{"compound": "Ga₄Ba₃Ge₂", "space_group": "#12", "system": "+1.5% biaxial strain parallel to (001), zero out-of-plane strain", "method": "MACE-MPA-0 (machine-learned potential)", "energy relative to the unstrained cell [meV/atom]": 3.418, "mean in-plane stress, positive in tension [GPa]": 1.234}
{"compound": "Cs3PoF", "space_group": "Pm-3m", "method": "DFT (LDA)", "volume [Å³/atom]": 35.8}
{"compound": "Li₄Ag₅", "space_group": "#139", "method": "DFT (r2SCAN)", "density of states within about 0.2 eV of the Fermi level [states/eV per atom]": 0.301}
{"compound": "SnZrSe₄", "space_group": "#44", "method": "MACE-MPA-0 (machine-learned potential)", "remark": "doubtful: it includes the strain energy of another functional's geometry", "energy of formation [eV/atom]": -0.81}
{"compound": "TiMg₈Si₃O₁₆", "space_group": "#6", "method": "B3PW91", "calculated band gap [eV]": 6.75}
{"compound": "ZnCr₂N", "space_group": "#194", "method": "DFT (r2SCAN)", "density of states within about 0.2 eV of the Fermi level [states/eV per atom]": 0.681}
{"compound": "YSr₂O₃", "space_group": "#164", "system": "P3m1 chemical order, 33% hetero-pairs", "method": "RPA@r²SCAN", "energy relative to the P-3m1 order with 33% unlike pairs [meV/atom]": 0.031}
{"compound": "Ni2O3", "space_group": "Ia-3", "method": "DFT (r2SCAN)", "density of states within about 0.4 eV of the Fermi level [states/eV per atom]": 0.312, "spin polarisation near the Fermi level [%]": 95.83, "largest spin moment on one atom [μB]": 0.964}